Q: What does rev-vdW-DF2 give for (3-aminopropyl)triethoxysilane adsorbed on bare RuO2(110) (coverage 0.85 per nm², intact) (remark: the same calculation in r2SCAN+rVV10 missed its lab check; at best metastable, as a reacted form is lower in r2SCAN+rVV10)?
A: The E_ads (negative for stable adsorption) is -3.65 eV.

Task: estimate the ωB97M-V//ωB97X-D3(BJ) result for the gas-phase protolysis MoCl4 + HCOOH → Mo(HCOO)Cl3 + HCl (remark: this method missed its lab check on activation energies).
Answer: H(TS) − H(separated reactants) at 298 K on the triplet (S = 1) surface 14.5 kJ/mol

Q: What does DFT-HSE06 give for the silicon vacancy (V(Si)) in β-Si3N4 [P6_3/m] (charge 0, spin 1, about Cs symmetry, nucleus: Si with 4 N at 1.73 to 1.74 Å, 4.38 Å from the atom with the most spin, mean of 2 alike)?
A: The local spin population from Voronoi analysis is 0.002 electrons and the integrated p spin density inside the atomic PAW sphere is 0.002 electrons.

Task: estimate the DFT-r2SCAN result for an excess Rh atom in non-crystalline Ru46W28N26 (relaxed from the largest voids, mean over sites) (remark: a learned potential made the glass).
Answer: Bader charge of Rh at the saddle point of the lowest-barrier hop 0.00 e, QTAIM atomic volume of Rh at the saddle point of the hop with the smallest migration barrier 15.6 Å^3, magnetic moment of Rh at the easiest hop's saddle 0.0 μ_B and first-neighbor distance of Rh at the saddle of the hop with the lowest activation energy 2.12 Å

Q: What does PBEsol (partly with r²SCAN force constants) + T-matrix and Boltzmann transport give for an iron-on-gallium substitution (Fe(Ga)) in β-Ga2O3 (octahedral Ga site, charge +2, 3 unpaired electrons, no free-carrier scattering, 1e20 defects/cm³) (remark: the same calculation in r2SCAN missed its lab check on dopants that give free carriers; the defect's scattering is probably a little low; leaves out scattering by the defect's spin or reorientation; the change in the bonds probably reaches beyond the atoms calculated; the longest shear waves are probably too slow; sensitive to a small gap between the defect's levels)?
A: The mean inverse phonon lifetime at 1 THz from defect-induced force-constant changes alone is 0.66 ns⁻¹.

Task: estimate the r²SCAN on HSE06 geometries result for an oxygen-on-carbon substitution (O(C)) in 4H-SiC (4H polytype, charge +1, spin 1/2, on the hexagonal site of C, about Cs symmetry, nucleus: C with 4 Si at 1.88 to 1.89 Å, 4.59 Å from the atom with the most spin) (remark: in a test radical the isotropic part was over 25% off the all-electron value).
Answer: ¹³C Fermi contact term a 18.2 MHz and dipolar part of the ¹³C hyperfine interaction, (A∥ − A_iso)/2 1.66 MHz

Task: estimate the transition-state theory on HSE06-D3(BJ)//r²SCAN+rVV10 result for the reaction O-[C4H12NSi]* + Hf(NEtMe)4 → O-Hf(NEtMe)3* + [C4H12NSi]NEtMe (Hf(NEtMe)4 = tetrakis(ethylmethylamido)hafnium) at a full inhibitor layer of bis(dimethylamino)dimethylsilane (bound by SiMe2(NMe2)2 + H* → SiC4H12N* + C2H7N; 2.1 per nm²), less one molecule per cell, on a-SiO2 with a surface OH coverage of 4.1 per nm² (1.45 nm² cell, gas at 10 Pa) (remark: not checked against measurements; one patch of a glass that a learned potential made; the reference layer relaxed to a lower form; the slab has a lower form; with estimated vibrations).
Answer: log10 of the site-normalised net rate (s⁻¹) at 150 °C, parallel reactions not considered -18.6, log10 of the site-normalised net rate (s⁻¹) at 250 °C, parallel reactions not considered -15.7 and log10 of the site-normalised net rate (s⁻¹) at 350 °C, parallel reactions not considered -13.7

Task: estimate the PBEsol ΔSCF on r²SCAN+rVV10 geometries result for a surface O atom (bonded to Si, and to Zr of the adsorbate; level with the adsorbate-free surface's top heavy atom) beside reacted Zr(NMe2)4 (turned into C8H25N4Zr (with H from the slab, on O)) on OH/H-terminated Si(100)-(2×1) (one of each per dimer, all OH on the same side of the dimer row) (coverage 0.85 per nm²) (remark: its lab check passed, but had no case like this; other products may be lower).
Answer: BE(O 1s) relative to E_vac of the surface prior to adsorption (single-line experimental calibration) 534.96 eV

Q: What does r²SCAN+rVV10 give for the reaction Si-H + H2O → Si-OH + H2 of one molecule with one Si-H bond in a-SiC:H with 42 at.% H (modeled as Si40C44H60) (at one 1.49 Å bond picked for a low product, with the attacked Si bonded to 1 H and 3 C, and the leaving H to 1 Si, in the product) (remark: the glass is a bond-switching model)?
A: The Bader charge on the attacked Si atom is 2.91 e and the net Bader charge on the reacting molecule's O is -1.47 e.

Task: estimate the rev-vdW-DF2 result for Al(N(CH3)2)F2 adsorbed on Al-terminated Al3Ta(110).
Answer: shortest Al–Ta bond length between adsorbate and surface 2.77 Å, shortest adsorbate-surface Al-Al bond length 2.83 Å, shortest N–Al bond length between adsorbate and surface 2.02 Å, shortest F–Al bond length between adsorbate and surface 1.91 Å, adsorbate Al–N bond length 1.97 Å and adsorbate C–N bond length 1.48 Å

Task: estimate the r²SCAN ΔSCF on r²SCAN+rVV10 geometries result for a C atom (in C8H20N2Si; bonded to N and 3 C; C-N 1.51 Å, C-C 1.52 to 1.53 Å) of reacted SiH2(NHtBu)2 (split into C8H21N2Si (on Ru) and H (on Ru)) on bare (0001)-oriented ruthenium surface (coverage 0.63 per nm²) (remark: not checked against measurements; other products may be lower).
Answer: core-level C 1s binding-energy shift (relative to C bonded to N and 3 C in gaseous SiH2(NHtBu)2, after adding the adsorbate-free surface's work function) -0.33 eV, initial-state part of the C 1s shift (relative to C bonded to N and 3 C in gaseous SiH2(NHtBu)2, after adding the adsorbate-free surface's work function) 1.67 eV and final-state (screening) part of the C 1s shift (relative to C bonded to N and 3 C in gaseous SiH2(NHtBu)2, after adding the adsorbate-free surface's work function) -2.00 eV

Task: estimate the HSE06 on r²SCAN geometries result for an ordered alloy formed by replacing 1 out of every 8 Ga atoms with Be in GaAs [F-43m] (neutral Ga7BeAs8 cell of symmetry F-43m, in tension along [111], other stresses relaxed) (remark: not checked against measurements; a rough estimate, from a coarse k-mesh; earlier instabilities weren't tested).
Answer: estimated ideal tensile strength σ_ideal at the r2SCAN peak-stress strain 12.5 GPa

Task: estimate the DFT-r2SCAN result for a beryllium-on-indium substitution (Be(In)) in bixbyite In2O3 [Ia-3] (charge -1, on the In site with 6 O at 2.13 to 2.23 Å).
Answer: In Bader charge (mean of 2 atoms, 3.4 Å from defect centre) 1.92 e, net atomic charge from Bader analysis for one O atom 3.4 Å from the center of the defect -1.29 e, net atomic charge from Bader analysis for one In atom 3.5 Å from the center of the defect 1.92 e, net atomic charge from Bader analysis for one O atom 3.5 Å from the center of the defect -1.29 e, In Bader charge (mean of 2 atoms, 4.1 Å from defect centre) 1.94 e and net atomic charge from Bader analysis for one In atom 4.4 Å from the center of the defect 1.92 e

Q: What does B2GP-PLYP-D3(BJ)//ωB97X-D3(BJ) give for the gas-phase ion-pair formation e⁻ + SO(OH)2 → SO(OH)⁺ + OH⁻ + e⁻ (parent molecule: sulfurous acid) (remark: not checked against measurements)?
A: The thermochemical threshold Eth(0 K) is 10.07 eV.

Task: estimate the DFT-r2SCAN result for the polar o-phase of Hf0.5Zr0.5O2 (Pca2₁) ((111) film at -1% biaxial strain, one quasi-random Hf16Zr16O64 cell, single domain, axis 1 the long one and 3 along the polarization as counted from fluorite) (remark: not checked against measurements).
Answer: C11 404 GPa, C22 412 GPa, C33 400 GPa, C23 136 GPa, C13 121 GPa and C12 160 GPa

Task: estimate the transition-state theory on ωB97M-V//r²SCAN+rVV10 result for the reaction [C2H5O]* + HfI4 → I* + [C2H5O]HfI3 at a full inhibitor layer of ethanol (bound by EtOH + OH* → C2H5O* + H2O; 5.9 per nm²) on a-HfO2 with a surface OH coverage of 6.7 per nm² (1.19 nm² cell, gas at 10 Pa) (remark: not checked against measurements; from a constrained structure, not a true saddle; one patch of a glass that a learned potential made; the products lie above the transition state; with estimated vibrations).
Answer: log10 of the forward rate constant from the adsorbed state (s⁻¹) at 250 °C 12.7 and log10 of the reaction probability per surface collision at 250 °C -0.1